Calculated properties

According to r2SCAN+rVV10, a free-standing HfO2 slab (parent phase: polar orthorhombic Pca21, orientation: (101), cation layers: 8) (polar axis c, with 1 H2O taken up on each face per 36 Å² cell) (remark: this method missed its lab check; includes the effect of the field from its faces' net charge; it may have no barrier to the lower form; only metastable) has an average adsorption energy E_ads per H2O molecule, referenced to the clean slab (negative if favourable) of -2.561 eV.
At the LDA on r2SCAN+rVV10 geometries level, a free-standing (001) film of 2 cation layers cut from polar orthorhombic (Pca21) Hf0.5Zr0.5O2 (polar axis c, Hf and Zr in alternate planes, with 1 × (OH⁻ added on the positive face and H⁺ added on the negative face) per 26 Å² cell) (remark: not checked against measurements; it may have no barrier to the lower form; rough, as the bare film leaves this phase; only metastable) shows an adsorption energy ΔE_ads of H2O on the bare slab, normalized per pair of surface charges added (negative if stabilizing) of -1.368 eV.
At the HSE06 on r2SCAN+rVV10 geometries level, a free-standing ZrO2 slab (parent phase: polar orthorhombic Pca21, orientation: (001), cation layers: 6) (polar axis c, at +1.5% biaxial strain, with 1 × (OH⁻ added on the positive face and H⁺ added on the negative face) per 27 Å² cell) (remark: not checked against measurements; rough, as the bare film leaves this phase) shows an adsorption energy ΔE_ads of H2O on the bare slab, normalized per pair of surface charges added (negative if stabilizing) of -0.587 eV.